DFT results

## CaV$_4$O$_6$ in No. 63
DFT-r2SCAN results
density: 4.97 g/cm³
energy above competing phases: 4 meV/atom
cohesive energy: 6.08 eV/atom

## Be$_8$Si$_8$Sb$_{15}$N in No. 5
DFT-HSE06 results
density: 4.83 g/cm³
energy above competing phases: 142 meV/atom

## ZnBe$_3$Te$_4$ in No. 121
DFT-r2SCAN results
density: 5.20 g/cm³
energy above competing phases: 10 meV/atom
cohesive energy: 3.22 eV/atom

## Cu$_{17}$Sn$_2$ in No. 166
DFT-r2SCAN results
density: 8.83 g/cm³
energy above competing phases: 106 meV/atom
cohesive energy: 3.72 eV/atom
states at Fermi level: 0.35 per eV per atom